Q: What does GGA-PBEsol give for a neutral palladium-site vacancy in tetragonal UPdSb2 (P4/nmm) (32-atom supercell, elemental reference states)?
A: The formation energy is 1.11 eV.

Q: What does r²SCAN give for a neutral cobalt-on-boron antisite defect (site 2 of 2) in tetragonal MgScCo4B4 (P4/mmm) (40-atom supercell, elemental reference states)?
A: The formation energy is 2.66 eV.

Task: estimate the DFT-LDA result for a neutral hafnium-site vacancy in tetragonal SrHfIr2Al (I-4m2) (25-atom supercell, elemental reference states) (remark: doubtful: it includes the strain energy of another functional's geometry).
Answer: formation energy 3.77 eV

Q: What does MACE-MPA-0 (machine-learned potential) give for the neutral germanium self-interstitial in orthorhombic CdZnGeO4 (I212121) (28-atom supercell, elemental reference states)?
A: The formation energy is 2.74 eV.

Task: estimate the HSE result for a neutral antimony-on-phosphorus antisite defect in orthorhombic Al4P2AsSb (Amm2) (48-atom supercell, elemental reference states) (remark: doubtful: it includes the strain energy of another functional's geometry).
Answer: formation energy 0.94 eV

Q: What does SevenNet-l3i5 (machine-learned potential) give for a neutral O vacancy (site 2 of 4) in MgZn7O8 (C2) (32-atom cell, from the pure elements)?
A: The formation energy is 3.96 eV.

Q: What does SevenNet-0 (machine-learned potential) give for a neutral nitrogen-site vacancy (next to 3 Al and 2 Sc) in hexagonal ScAl2N3 (P-6m2) (48-atom supercell, elemental reference states)?
A: The formation energy is 3.56 eV.

Q: What does MACE-MPA-0 (machine-learned potential) give for a neutral palladium-site vacancy (site 1 of 7) in triclinic Pt2Pd13 (P-1) (30-atom simulation cell, Pd-rich chemical potentials)?
A: The formation energy is 1.21 eV.

Q: What does r²SCAN give for a neutral tungsten-site vacancy (site 4 of 4) in tetragonal TiW7 (P4/mmm) (32-atom simulation cell, Ti-rich chemical potentials)?
A: The formation energy is 3.99 eV.

Task: estimate the GGA-PBEsol result for a neutral titanium-on-aluminum antisite defect (site 2 of 2) in tetragonal Sc12TiAl3 (P4/mmm) (32-atom supercell, elemental reference states).
Answer: formation energy 1.74 eV

Q: What does r²SCAN give for a neutral sulfur-site vacancy (site 2 of 4) in orthorhombic In3Ga3S8 (Imm2) (28-atom supercell, elemental reference states)?
A: The formation energy is 1.47 eV.

Q: What does r2SCAN+SOC give for a neutral titanium-on-niobium antisite defect in rhombohedral TiHf2NbC4 (R3m) (32-atom supercell, elemental reference states) (remark: doubtful: it includes the strain energy of another functional's geometry)?
A: The formation energy is -0.55 eV.

Task: estimate the PET-OMat-S (machine-learned potential) result for a neutral silver-on-nickel antisite defect in cubic ZrNi4Ag (F-43m) (24-atom supercell, elemental reference states).
Answer: formation energy 1.12 eV

Q: What does r2SCAN+D4 give for a neutral Zn-on-Cd antisite (site 2 of 3) in MgCd3Zn2O6 (Pm) (24-atom cell, from the pure elements)?
A: The formation energy is -0.97 eV.

Q: What does r²SCAN give for a neutral yttrium-site vacancy in trigonal Y2HfP3 (P-3m1) (24-atom supercell, elemental reference states)?
A: The formation energy is 5.34 eV.

Task: estimate the SOGGA result for the neutral nitrogen interstitial in cubic Hf2Pd (Fd-3m) (24-atom simulation cell, Hf-rich chemical potentials) (remark: doubtful: it includes the strain energy of another functional's geometry).
Answer: formation energy -4.68 eV

Q: What does r2SCAN+D3(BJ) give for the neutral hydrogen interstitial in monoclinic Hf4TaSe10 (C2/m) (30-atom supercell, elemental reference states)?
A: The formation energy is 0.62 eV.

Task: estimate the r²SCAN result for a neutral ruthenium-on-iridium antisite defect in hexagonal Ru5Ir (P-62m) (36-atom simulation cell, Ir-rich chemical potentials).
Answer: formation energy 0.21 eV

Q: What does r2SCAN+SOC give for a neutral ruthenium-on-iridium antisite defect in orthorhombic Mo5RuIrAl (Pmm2) (32-atom supercell, elemental reference states) (remark: doubtful: it includes the strain energy of another functional's geometry)?
A: The formation energy is 0.72 eV.

Q: What does GGA-PBEsol give for a neutral ruthenium-site vacancy (next to 7 Al, 1 P and 6 Ru) in orthorhombic Ru6Al5P (Immm) (24-atom supercell, elemental reference states)?
A: The formation energy is 1.80 eV.

Task: estimate the GGA-PBEsol result for a neutral platinum-site vacancy (site 1 of 4) in tetragonal Pt9CuZn2 (P4/mmm) (48-atom supercell, elemental reference states) (remark: doubtful).
Answer: formation energy 1.75 eV

Q: What does GGA-PBEsol give for a neutral Zn vacancy (site 3 of 3) in MgCd2Zn3Se6 (Cm) (36-atom cell, from the pure elements) (remark: doubtful)?
A: The formation energy is 3.40 eV.

Task: estimate the GGA-PBEsol result for a neutral indium-on-gallium antisite defect (10-fold site) in rhombohedral Ag6InGa8 (R-3) (30-atom supercell, elemental reference states).
Answer: formation energy 0.27 eV

Task: estimate the PET-OMat-S (machine-learned potential) result for a neutral chromium-site vacancy (site 1 of 3) in trigonal Ta3VCr7Al (P3m1) (36-atom supercell, elemental reference states).
Answer: formation energy 2.64 eV